With r2SCAN, we obtain for MoGe (space group P213, no. 198) (remark: the crystal is unstable) an energy given off on taking up solid S of 1.53 eV per S atom.

Calculations on MoAlGe (space group Fdd2) with r2SCAN yield an energy given off on taking up solid S of 1.77 eV per S atom and a mass that the first step takes up as S of 20.5 %.